Calculated properties

Task: estimate the r2SCAN+U result for MgCoBO₄ (Imma).
Answer: calculated minimum vertical gap between the valence and conduction bands 1.92 eV